Crystal  Space group  Functional  Theoretical smallest valence-to-conduction band gap at the same k-point [eV]
rhombohedral HgMg4S2Te3  R3m  optB86b-vdW  0.420